Simulation summary

1. V₅B₂C (I4/mcm): HSEsol mean density of states in a window of roughly ±0.4 eV centred on E_F 0.320 states/eV per atom